Simulation summary

Compound, Space group, experiment, Theory, Bulk modulus [GPa]
rhombohedral CuGaPCl, R3m, -, SevenNet-l3i5+D3(BJ) (machine-learned potential), 62
orthorhombic WRuO4, Cmmm, -, PET-MAD-S 1.6 (machine-learned potential), 234
YSc5N6, Cmmm, -, PET-MAD-S 1.6 (machine-learned potential), 184
tetragonal MgZnBiSbN4, I-4m2, -, MACE-MPA-0 (machine-learned potential), 140
SnCSi6, Pm, -, DFT (PBEsol), 99
hexagonal Ni2PAs, P-6m2, -, DFT (PBEsol), 168
delafossite AgInO2, R-3m, -, r²SCAN+rVV10, 132
orthorhombic PtCu4, Immm, -, MEAM (force field), 158
trigonal Ga3Al3P2As4, P3m1, -, GFN1-xTB (tight binding), 61
orthorhombic CaCuPt4, Cmmm, -, PET-OMAD-S (machine-learned potential), 162
Al5P3As2, R3m, -, PET-OMat-S+D3(BJ) (machine-learned potential), 82
tetragonal V2MnFe, P4/mmm, -, MACE-MPA-0 (machine-learned potential), 211
FeCo4, I4/mmm, -, MACE-MPA-0 (machine-learned potential), 161
Ga3Al3As3Sb2P, P31m, -, DFT (PBEsol), 67
cubic Al3InN4, P-43m, -, MACE-MPA-0 (machine-learned potential), 186
rhombohedral PbCdSeTe, R3m, -, DFT-LDA, 61
trigonal Hf2TiCN2, P3m1, -, DFT (PBEsol), 269
triclinic Cd12S10TeSe, P1, -, Stillinger-Weber (force field), 59
rhombohedral Mg2CdZn3O6, R3, -, vdW-DF2, 106
rhombohedral LiMgZnMn3O8, R3m, -, MACE-MPA-0 (machine-learned potential), 144
rhombohedral Rb2O6IBr, R3m, -, SevenNet-l3i5 (machine-learned potential), 17
cubic FeTi, Pm-3m, -, PET-OMat-S (machine-learned potential), 183
orthorhombic PdPtSi2, Pmn21, -, MACE-MPA-0 (machine-learned potential), 165
alpha-Ge, -, bulk modulus 75 GPa (4-coordinated), PET-OMat-S (machine-learned potential), 56